rev-vdW-DF2 predicts that a Sr_Ba center in AuBa2In4Pd3 in C222 (1/6 substitution) (remark: doubtful: it includes the strain energy of another functional's geometry) has a ΔE_sub of 0.1 eV.
PBEsol gives CrGaTa6 in Pm-3 a mean atomic volume of 17 Å³/atom.